DFT results

compound; space group; functional; range-separation parameter [Å⁻¹]
CuAu-I ordered In0.5Ga0.5As; P-4m2; a fit to the RPA's screening (on r2SCAN's bands); 1.18
AgGaTeSe; I212121; a fit to the RPA's screening (on r2SCAN's bands); 1.18
HgCd4Ga2Se8; P2; a fit to the RPA's screening (on r2SCAN's bands); 1.18
In2GeSe2; P-3m1; a fit to the RPA's screening (on r2SCAN's bands); 1.16